{"formula": "bixbyite indium(III) oxide", "sg": "Ia-3", "case": "Mg incorporated on the In sublattice paired with Mo incorporated on the In sublattice (MgIn–MoIn), charge +1, spin 1/2, on the In site with 6 O at a mean 2.18 Å and the In site with 6 O at a mean 2.19 Å, about C1 symmetry, nucleus: In with 6 O at 2.12 to 2.29 Å, 3.34 Å from the atom with the most spin", "xc": "hybrid DFT (HSE06)", "remark": "the isotropic part lacks core polarization", "A_iso(¹¹⁵In) [MHz]": 236, "b(¹¹⁵In) (A∥ = a + 2b) [MHz]": 5.67}
{"formula": "cubic indium(III) phosphide", "sg": "F-43m", "case": "Sn incorporated on the In sublattice paired with a P monovacancy (SnIn–VP), charge +1, spin 1/2, about Cs symmetry, nucleus: In with 3 P at 2.55 to 2.58 Å, with the most spin, mean of 2 alike", "xc": "hybrid DFT (HSE06)", "remark": "this charge is never the stable one; the isotropic part lacks core polarization", "A_iso(¹¹⁵In) [MHz]": 852, "b(¹¹⁵In) (A∥ = a + 2b) [MHz]": 49.8}
{"formula": "monoclinic hafnia", "case": "In incorporated on the Hf sublattice paired with the Cu interstitial (In_Hf–Cu_i), charge +1, spin 1/2, about C1 symmetry, nucleus: In with 7 O at 2.11 to 2.38 Å and 1 Cu at 2.51 Å, part of the defect, 2.51 Å from the atom with the most spin", "xc": "DD-PBE0 on HSE06 geometries", "remark": "the isotropic part lacks core polarization", "A_iso(¹¹⁵In) [MHz]": -23.2, "b(¹¹⁵In) (A∥ = a + 2b) [MHz]": -0.69}